Computed values

Compound & System & Functional & Remark & Result \\
\hline
an adlayer of atomic P on Al/Cu-terminated θ-CuAl2(101) & 1.41 nm² cell & RPBE//rev-vdW-DF2 & not checked against measurements; the surface itself rearranges & average formation energy per adsorbate at a coverage of 6.4 nm⁻², relative to gas-phase PH$_{3}$ and H$_{2}$ -0.48 eV; average formation energy per adsorbate at a coverage of 8.5 nm⁻², relative to gas-phase PH$_{3}$ and H$_{2}$ -0.34 eV \\
atomic-F-covered Al/Cu-terminated η2-CuAl(001) surface (axes b < c < a) & lateral cell area: 1.23 nm² & rev-vdW-DF2 & not checked against measurements & mean energy of formation per adsorbate from F$_{2}$(g) at 0.8 per nm² -4.63 eV; mean energy of formation per adsorbate from F$_{2}$(g) at 2.4 per nm² -4.56 eV; mean energy of formation per adsorbate from F$_{2}$(g) at 4.1 per nm² -4.48 eV \\